First-principles data

| Formula | Symmetry | Method | Remark | Result |
|---|---|---|---|---|
| hexagonal Nb4InC2P | P-6m2 | r2SCAN | metallic, and in good metals electrons carry most of the heat | Wiedemann–Franz estimate of κe at T = 300 K 24 W m-1 K-1; K/G 1.70; longitudinal wave velocity 6.64 km s⁻¹; transverse elastic wave velocity vt 3.81 km s⁻¹; mean sound speed 4.23 km s⁻¹; Debye temperature TD 514 K; κ_min 1.3 W m-1 K-1 |
| Cd5TeS4 | P3m1 | r2SCAN+rVV10 | - | pressure coefficient of the band gap dE_g/dP 0.8 meV/GPa; calculated band gap volume deformation potential -0.04 eV; calculated V(∂Eg^dir/∂V) -0.04 eV; bulk modulus B 57.1 GPa |
| tetragonal Ba8Bi5I | I-4 | r2SCAN+rVV10 | - | closest Ba–Bi contact distance 3.47 Å; closest Ba–I contact distance 3.66 Å |
| cubic NiCu | Fd-3m | r2SCAN | - | local magnetic moment on Ni 0.47 μB |
| monoclinic Sr2Se3 | C2/c | r2SCAN+rVV10 | - | mean atoms-in-molecules (AIM) charge on Sr 1.50 e; mean atoms-in-molecules (AIM) charge on Se -1.00 e |
| rhombohedral CsNa2YCl6 | R3 | HSE06 | - | calculated lowest direct bandgap 6.61 eV; calculated Eg^SOC 6.52 eV |
| hexagonal LaCo6Ge6 | P6/mmm | r2SCAN | - | imaginary part of the interband dielectric function at 0.5 eV 36; imaginary part of the interband dielectric function at 0.75 eV 62; imaginary part of the interband dielectric function at 1 eV 39; imaginary part of the interband dielectric function at 1.25 eV 32; imaginary part of the interband dielectric function at 1.5 eV 28; imaginary part of the interband dielectric function at 2 eV 21 |
| Ba2SrRhO6 | C2/m | r2SCAN | - | formation energy from the elements -2.18 eV per atom |
| Ti4ZnBi | Cmmm | r2SCAN | - | plasma frequency 3.15 eV; rms band velocity at the Fermi level 3.69 ×10⁵ m/s; product of resistivity and mean free path 19.2 ×10⁻¹⁶ Ω m²; minimum plasma frequency 2.45 eV; largest principal plasma frequency 3.52 eV; ρλ along the most favorable axis 15.3 ×10⁻¹⁶ Ω m² |
| hexagonal Hf9W4Co | P6_3/mmc | r2SCAN | - | Fermi-level density of states g(EF) in the presence of SOC 0.94 per eV per atom; spin-orbit-corrected cohesive energy E_coh 6.49 eV per atom |
| tetragonal La2VIr3Ge4 | P-4m2 | r2SCAN | - | net spin moment 0.00 μB/atom |
| tetragonal Ni2Pd5Cu | I4/mmm | r2SCAN | - | electronic DOS at the Fermi energy 0.71 per eV per atom |